Computed values

[optB88-vdW//rev-vdW-DF2] reaction 1/2 [RhCl3]2(g) + 3 SiH2Cl2(g) → Rh(s) + 3 SiHCl3(g) + 3/2 H2(g) (remark: this method missed its lab check, putting depositions too far uphill): electronic energy of reaction = -4.05 eV, reaction free energy ΔG(T = 200 °C, pi = 1 bar for each gas) = -4.41 eV, reaction free energy ΔG(T = 300 °C, pi = 1 bar for each gas) = -4.47 eV, reaction free energy ΔG(T = 400 °C, pi = 1 bar for each gas) = -4.53 eV
[RPBE//rev-vdW-DF2] reaction Mo((CH3)3CN)2Cl2(g) + chd(g) → Mo(s) + C6H6(g) + 2 CH3C(CH3)NH(g) + C2H4(g) + 2 HCl(g), chd: 1,3-cyclohexadiene (remark: this method missed its lab check, putting depositions too far uphill): electronic energy of reaction = 2.29 eV, reaction free energy ΔG(T = 200 °C, pi = 1 bar for each gas) = -1.01 eV, reaction free energy ΔG(T = 300 °C, pi = 1 bar for each gas) = -1.61 eV, reaction free energy ΔG(T = 400 °C, pi = 1 bar for each gas) = -2.21 eV
[r2SCAN+rVV10//rev-vdW-DF2] reaction Ru(C6H6)(tmm)(g) + 4 (CH3)2NNH2(g) → Ru(s) + C6H6(g) + 4 CH3NCH2(g) + 4 HCN(g) + 7 H2(g), tmm: trimethylenemethane (remark: this method missed its lab check, putting depositions too far uphill): electronic energy of reaction = 6.94 eV, reaction free energy ΔG(T = 200 °C, pi = 1 bar for each gas) = -2.65 eV, reaction free energy ΔG(T = 300 °C, pi = 1 bar for each gas) = -4.23 eV, reaction free energy ΔG(T = 400 °C, pi = 1 bar for each gas) = -5.84 eV
[r2SCAN+rVV10//rev-vdW-DF2] the reaction Ir(CH2CHCH2)3(g) + 3/2 chd(g) → Ir(s) + 3/2 C6H6(g) + 3 CH3CHCH2(g), chd: 1,3-cyclohexadiene (remark: this method missed its lab check, putting depositions too far uphill): electronic energy of reaction = -2.51 eV, reaction free energy ΔG(T = 200 °C, pi = 1 bar for each gas) = -4.31 eV, reaction free energy ΔG(T = 300 °C, pi = 1 bar for each gas) = -4.66 eV, reaction free energy ΔG(T = 400 °C, pi = 1 bar for each gas) = -5.01 eV